DFT results

- TiTaSi₄ (110) (#22), 8.3-Å-thick slab: r²SCAN surface energy 2.55 J/m²
- Mg₃SSeTe (100) (#44), 10.7-Å-thick slab: PET-MAD-S 1.6 (machine-learned potential) surface energy 0.49 J/m²
- HfSnO₄ (010) (#11), 3.5-Å-thick slab: PBEsol (remark: doubtful: it includes the strain energy of another functional's geometry) surface energy 0.99 J/m²
- Ti2NCl (P-3m1), (10-10) surface, 7.9 Å film: MACE-MPA-0 (machine-learned potential) surface energy 0.84 J/m²
- MgZn3O4 (Cm), (010) surface, 6.6 Å film: rigid-ion Morse (force field) surface energy 1.27 J/m²
- ZrCoH₃ (zirconium cobalt trihydride) (#63), (100) surface, 5.3-Å-thick slab: r2SCAN+rVV10 (remark: doubtful) surface energy 2.07 J/m²
- quartz-type germanium oxide (0001), 9.6-Å-thick slab: rigid-ion Morse (force field) surface energy 1.22 J/m²
- Ru₃Pt (100) (#44), 5.4-Å-thick slab: PBEsol surface energy 3.27 J/m²
- InAlPSb (112̄0) (#160), 6.3-Å-thick slab: PBEsol surface energy 0.50 J/m²
- FeB-type YNi (010) (#62), 8.1-Å-thick slab: PBE (remark: doubtful: it includes the strain energy of another functional's geometry) surface energy 1.29 J/m²
- Na2PS3 (C2/m), (110) surface, 5.6 Å film: PET-MAD-S 1.6 (machine-learned potential) surface energy 0.21 J/m²
- Cd₂PI (112̄0) (#156), 8.7-Å-thick slab: r²SCAN surface energy 0.26 J/m²